Calculated properties

Within r²SCAN, SrGdH4 (space group P4/mmm) (remark: the magnetic order is undecided) is found to have a maximum atomic magnetic moment μ_max of 6.96 Bohr magnetons, a saturation magnetic polarisation Js of 0.00 T, a magnitude of the spin polarization at the Fermi level of 0.0 % and an energetic preference for ferromagnetism over the lowest-lying alternative ordering of -2 meV per magnetic atom.
Within r²SCAN, K4CuF6 (space group P-1) (remark: the magnetic order is undecided) is found to have a maximum atomic magnetic moment μ_max of 0.75 Bohr magnetons, a saturation magnetic polarisation Js of 0.06 T and an energetic preference for ferromagnetism over the lowest-lying alternative ordering of 0.0 meV per magnetic atom.